{"compound": "otherwise clean AlN(11-20)", "system": "reaction H2(g) + Cl* → H* + HCl(g) (exchange with a surface group; the molecule's H atom bonds to the surface group's Cl atom, and the rest of the molecule stays on the surface) at a surface Al atom, a neighbouring N bears H, 1.07 nm² cell", "method": "HSE06-D3(BJ)//r²SCAN+rVV10", "remark": "not checked against measurements; no saddle was found", "energy barrier relative to the adsorbed reactants [eV]": 2.23}
{"compound": "orthorhombic (Pca2_1) Hf₀.₅Zr₀.₅O₂(001) ferroelectric capacitor with W(110) electrodes at zero bias", "system": "8 cation planes thick, ordered alloy, bcc W strained to fit the film, abrupt single-domain model, polarization counted from cubic fluorite, with Al in place of all the outermost cations and 1/2 O removed for each outermost cation at its top interface, at the bottom electrode", "method": "PBEsol on r²SCAN+rVV10 geometries", "remark": "the same calculation in r2SCAN+rVV10 missed its lab check; includes any change in the interface's bonding", "change in electron barrier height on polarisation reversal (pointing away from the electrode minus towards it) [eV]": -0.49}